Simulation summary

B1 ytterbium monoarsenide was studied in r²SCAN, where its spin moment of Yb equals 0.47 μB. Measurements on it find an ordered moment of 0.82 μB (for Yb).
YbFe2O4 (R-3m) was studied in HSE06+D3 (remark: D3 may have made this false), where its spin moment of Yb equals 0.98 μB, its spin moment of Fe equals 3.87 μB and its spin moment of O equals 0.20 μB.
Within r²SCAN+rVV10, NaCl-type ytterbium monophosphide is found to have a spin moment of Yb of 0.54 μB. In the lab, it shows an ordered moment of 0.79 μB (for Yb).
Within vdW-DF-cx, triclinic NaYbP2S6 (P-1, triclinic) is found to have a spin moment of Yb of 0.52 μB.
Within HSEsol, xenotime ytterbium orthophosphate is found to have a spin moment of Yb of 0.99 μB.
double perovskite Sr2YbNbO6 was studied in GGA-PBE, where its spin moment of Yb equals 0.83 μB.
cubic double perovskite Ba2YbTaO6 was studied in r²SCAN0, where its spin moment of Yb equals 0.99 μB.
Within r²SCAN+rVV10, perovskite YbFO is found to have a spin moment of Yb of 0.90 μB and a spin moment of Fe of 3.75 μB.